Simulation summary

compound & space group & functional & electronic contribution to the relative permittivity at the independent-particle level & optical absorption coefficient α at 589 nm [per μm] \\
\hline
Na4CuO3 & Immm & r2SCAN+U with independent particles and r2SCAN+U's gap & 4.04 & 22.39 \\